First-principles data

a-SiO2, surface OH number density = 4.1 per nm², etch step (*O)2SiF2 + H2O(g) → (*O)SiF2(OH) + *OH (H2O breaking the Si-O back bond; once the site has reacted with 1 HF), initial Si site coordination: 2 F at 1.57/1.58 Å + 2 O at 1.59/1.61 Å, A_cell = 1.45 nm² by HSE06-D3(BJ)//r2SCAN+rVV10 (remark: not checked against measurements; one patch of a glass that a learned potential made; one site of one small amorphous model; the surface is metastable, as it has a lower form) → adsorption energy before reaction (negative if bound) -0.70 eV, reaction energy (from the separated reactants to the product) -0.11 eV, reaction energy (from the separated reactants to the product, at the best site found) -0.46 eV
Si(100)-(2×1), with one H on each dimer atom, etch step (*Si)2(*SiH)Si(OH) + H2O(g) → (*Si)(*SiH)Si(OH)2 + *SiH (H2O breaking the Si-Si back bond), 1.18 nm² cell by HSE06-D3(BJ)//r2SCAN+rVV10 with a ωB97M-V cluster correction (remark: not checked against measurements) → adsorption energy before reaction (negative if bound) -0.45 eV, reaction energy (from the separated reactants to the product) -0.39 eV